{"formula": "gaseous Zr(NEt2)⁻", "case": "anion of: (diethylamido)zirconium", "xc": "ωB97M-V//ωB97X-D3(BJ)", "2S+1 (ground state)": 3}
{"formula": "gaseous SnCp2", "xc": "ωB97M-V//PBE0-D3(BJ)", "ground-state 2S+1": 1}
{"formula": "gaseous MoCl3(NEt2)", "case": "name: trichloro(diethylamido)molybdenum", "xc": "ωB97M-V//ωB97X-D3(BJ)", "2S+1 (ground state)": 3}
{"formula": "gaseous Mo(O)HCl⁻", "case": "anion of: chlorohydridooxomolybdenum", "xc": "ωB97M-V//ωB97X-D3(BJ)", "2S+1 (ground state)": 2}
{"formula": "gaseous ZrCpBr2⁻", "case": "anion of: dibromo(cyclopentadienyl)zirconium", "xc": "ωB97M-V//ωB97X-D3(BJ)", "remark": "a ground state's spin is unsure", "2S+1 (ground state)": 3}
{"formula": "gaseous YI2⁺", "case": "cation of: yttrium diiodide", "xc": "ωB97M-V//ωB97X-D3(BJ)", "2S+1 (ground state)": 1}
{"formula": "gaseous MoCp2", "case": "name: bis(cyclopentadienyl)molybdenum", "xc": "ωB97M-V//ωB97X-D3(BJ)", "2S+1 (ground state)": 3}
{"formula": "gaseous MoCl5", "xc": "ωB97M-V//ωB97X-D3(BJ)", "multiplicity of the electronic ground state": 2}
{"formula": "gaseous Mo(C4H6)(CO)3⁺", "case": "cation of: (butadiene)tricarbonylmolybdenum", "xc": "ωB97M-V//ωB97X-D3(BJ)", "2S+1 (ground state)": 2}
{"formula": "gaseous Ga(SH)", "case": "name: (sulfanyl)gallium", "xc": "ωB97M-V//ωB97X-D3(BJ)", "2S+1 (ground state)": 1}
{"formula": "gaseous BiI⁺", "case": "cation of: bismuth monoiodide", "xc": "ωB97M-V//ωB97X-D3(BJ)", "2S+1 (ground state)": 2}
{"formula": "gaseous CoOBr2", "case": "name: dibromooxocobalt", "xc": "ωB97M-V//ωB97X-D3(BJ)", "2S+1 (ground state)": 4}